First-principles data

Within r2SCAN, a Li substitutional on Ni (Li_Ni) in CuAl2-type NiTa2 (substituted fraction x = 1/8) is found to have a density of states N(E) averaged over approximately E_F ± 0.4 eV of 0.886 states/eV per atom.

A neutral missing Ti atom (v_Ti) in trigonal O9ScSr3Ti2 (P-3m1) (30-atom host supercell) was studied in r2SCAN, where its density of states N(E) averaged over approximately E_F ± 0.4 eV equals 0.819 states/eV per atom.

A N substitutional on C (N_C) (next to 3 Hf and 3 Zr) in triclinic C3Hf2Zr2 (P-1) (substituted fraction x = 1/12) was studied in vdW-DF3-opt1, where its density of states N(E) averaged over approximately E_F ± 0.4 eV equals 0.350 states/eV per atom.

A neutral missing Pt atom (v_Pt) (next to 1 Fe, 7 Ni and 4 Pt) in orthorhombic FeNi5Pt6 (Cmmm) (36-atom host supercell) was studied in r2SCAN, where its density of states N(E) averaged over approximately E_F ± 0.4 eV equals 0.816 states/eV per atom, its near-E_F spin polarization equals -53.63 %, its net magnetic moment of the simulation cell (spin only) equals 30.09 μ_B and its maximum site-projected spin moment equals 3.463 μ_B.

Within r2SCAN, neutral antisite Sb on the Ga sublattice (Sb_Ga) (4-fold site) in tetragonal Ga3Pt4SbSr2 (P-4m2) (30-atom host supercell) is found to have a density of states N(E) averaged over approximately E_F ± 0.4 eV of 0.378 states/eV per atom.

A Ge substitutional on Sb (Ge_Sb) in trigonal Cu2Sb2SnSr (P-3m1) (substituted fraction x = 1/8) was studied in r2SCAN, where its density of states N(E) averaged over approximately E_F ± 0.4 eV equals 0.226 states/eV per atom.

A Pb substitutional on W (Pb_W) (site 2 of 2) in trigonal N7Nb2Ti3W2 (P3m1) (x_Pb = 25%) was studied in PBEsol, where its density of states N(E) averaged over approximately E_F ± 0.4 eV equals 0.395 states/eV per atom.

A neutral Cd interstitial in CdSb2 (I4122) (24-atom cell) was studied in PBEsol, where its density of states N(E) averaged over approximately E_F ± 0.4 eV equals 0.259 states/eV per atom.

Within N12, tetragonal Al4Co3FeMn4 (I4mm) is found to have a density of states N(E) averaged over approximately E_F ± 0.4 eV of 0.828 states/eV per atom, a near-E_F spin polarization of -11.61 %, a maximum site-projected spin moment of 2.132 μ_B and an enthalpy of mixing ΔH_mix from the P4/nmm end members MnFeAl and MnCoAl of -14.48 meV/atom.

tetragonal Ga3RhSr (I4mm) was studied in r2SCAN, where its density of states N(E) averaged over approximately E_F ± 0.4 eV equals 0.466 states/eV per atom.

Within HSE06, a neutral Ge vacancy (5-fold site) in Sr2Mg4SnGe3 (P-4m2) (30-atom cell) is found to have a density of states N(E) averaged over approximately E_F ± 0.4 eV of 0.191 states/eV per atom.

Within vdW-DF2, In substituting for Mg in Ba2Mg3Zn (R-3m) (1 in 12) is found to have a density of states N(E) averaged over approximately E_F ± 0.4 eV of 0.894 states/eV per atom.

A neutral Bi-on-Sn antisite in In9Sn2Bi (P4/mmm) (24-atom cell) was studied in HSE06 (remark: doubtful: the cells may differ in a second way, such as a distortion that only some of them made, so their differences needn't come from the stated change), where its density of states N(E) averaged over approximately E_F ± 0.4 eV equals 0.441 states/eV per atom.

Within r2SCAN, a neutral interstitial H atom (H_i) in rhombohedral O12RuY6 (R-3) (38-atom host supercell) is found to have a density of states N(E) averaged over approximately E_F ± 0.4 eV of 0.238 states/eV per atom, a near-E_F spin polarization of 73.39 %, a net magnetic moment of the simulation cell (spin only) of 5 μ_B and a maximum site-projected spin moment of 1.569 μ_B.

Within r2SCAN, a neutral O interstitial in PtNb2Se6 (C2/m) (27-atom cell) is found to have a density of states N(E) averaged over approximately E_F ± 0.4 eV of 0.200 states/eV per atom.

Within PBEsol, a S substitutional on Te (S_Te) (site 1 of 3) in rhombohedral Pt2Te3 (R-3m) (x_S = 4.17%) is found to have a density of states N(E) averaged over approximately E_F ± 0.4 eV of 0.329 states/eV per atom.

tetragonal CoLa2NNi (P4/mmm) was studied in HISS, where its density of states N(E) averaged over approximately E_F ± 0.4 eV equals 0.404 states/eV per atom.

Within HISS, a Cd substitutional on In (Cd_In) in cubic InTa3 (Pm-3n) (substituted fraction x = 1/8) is found to have a density of states N(E) averaged over approximately E_F ± 0.4 eV of 0.908 states/eV per atom.

An In substitutional on Zn (In_Zn) in tetragonal AuCu3Zn4 (P4/mmm) (substituted fraction x = 1/16) was studied in HSE06 (remark: doubtful: it relaxed to a cell whose proportions differ from the given one's by over 8%), where its density of states N(E) averaged over approximately E_F ± 0.4 eV equals 0.204 states/eV per atom.

A Pb substitutional on Ge (Pb_Ge) (4-fold site) in orthorhombic AsAu4Ge3Sr2 (C222) (substituted fraction x = 1/9) was studied in BEEF-vdW, where its density of states N(E) averaged over approximately E_F ± 0.4 eV equals 0.381 states/eV per atom.

Within r2SCAN+SOC, a Sn substitutional on In (Sn_In) in cubic InPt7 (Fm-3m) (substituted fraction x = 1/4) is found to have a density of states N(E) averaged over approximately E_F ± 0.4 eV of 0.935 states/eV per atom.

Within PBEsol, a neutral missing Si atom (v_Si) (site 4 of 6) in orthorhombic C7GeSi8 (Pmm2) (32-atom host supercell) is found to have a density of states N(E) averaged over approximately E_F ± 0.4 eV of 0.160 states/eV per atom.

Within BEEF-vdW, a neutral missing Ta atom (v_Ta) (4-fold site) in orthorhombic C2IrTa4 (Cmcm) (42-atom host supercell) is found to have a density of states N(E) averaged over approximately E_F ± 0.4 eV of 0.493 states/eV per atom.

Within LDA, tetragonal B5C3Hf8 (I4/mmm) is found to have a density of states N(E) averaged over approximately E_F ± 0.4 eV of 0.402 states/eV per atom.

monoclinic C2MoTa (P2) was studied in r2SCAN+SOC, where its density of states N(E) averaged over approximately E_F ± 0.4 eV equals 0.565 states/eV per atom.

Within PBEsol, a neutral Ge-on-P antisite in YFe2GeP (I4mm) (25-atom cell) (remark: doubtful: the average over energy may be far from the value at the Fermi level itself, and can even change the other way) is found to have a density of states N(E) averaged over approximately E_F ± 0.4 eV of 0.748 states/eV per atom.

A Fe substitutional on Cu (Fe_Cu) in orthorhombic CuO2Sr (substituted fraction x = 1/8) was studied in LDA, where its density of states N(E) averaged over approximately E_F ± 0.4 eV equals 0.231 states/eV per atom, its near-E_F spin polarization equals -15.98 %, its net magnetic moment of the simulation cell (spin only) equals 2.804 μ_B and its maximum site-projected spin moment equals 2.631 μ_B.

tetragonal Ni2PtSc3 (P4/mmm) was studied in AM05, where its density of states N(E) averaged over approximately E_F ± 0.4 eV equals 0.677 states/eV per atom.

Within PBEsol, neutral antisite Al on the Au sublattice (Al_Au) in tetragonal AgAlAu2 (P4/mmm) (32-atom host supercell) is found to have a density of states N(E) averaged over approximately E_F ± 0.4 eV of 0.285 states/eV per atom.

Within r2SCAN, a neutral S vacancy (next to 2 Ta and 1 W) in a sheet of TaWS2Se2 (36-atom cell) (remark: doubtful: the average over energy may be far from the value at the Fermi level itself, and can even change the other way) is found to have a density of states N(E) averaged over approximately E_F ± 0.4 eV of 0.311 states/eV per atom.

monoclinic Mg4Pd5Sn6 (Cm) was studied in r2SCAN, where its density of states N(E) averaged over approximately E_F ± 0.4 eV equals 0.378 states/eV per atom.

A vanadium substitutional on Nb in trigonal NbGe2 (niobium digermanide) (P3_212) (substituted fraction x = 1/9) was studied in HSE06, where its density of states N(E) averaged over approximately E_F ± 0.4 eV equals 0.298 states/eV per atom.